In2GeSiSe6 (space group P31m, #157) was studied in r2SCAN+rVV10, where its density equals 5.28 g/cm³, its energy above competing phases equals 0 meV/atom and its cohesive energy equals 3.61 eV/atom.